DFT results

rhombohedral ordered Mg<sub>0.25</sub>Cd<sub>0.25</sub>Zn<sub>0.5</sub>Te [R3m, #160] | HISS | calculated maximum gap around the Fermi energy 2.216 eV | calculated HOMO-LUMO gap 2.216 eV
TiAgZnIn [P4mm], Cd substituting for In, 1 in 8 | r2SCAN | N(E) within ~0.4 eV of E<sub>F</sub> 0.562 states/eV per atom
Cs2MgMnF6 [P4/mmm] | PBEsol+U | atomic volume 15 Å³/atom
orthorhombic MgPdGa (010) surface [Pnma, #62], 4.2 Å film | r2SCAN | mean NN distance 2.575 Å | separation of the film's two opposite outermost atomic planes 2.280 Å | shortest interatomic distance 2.544 Å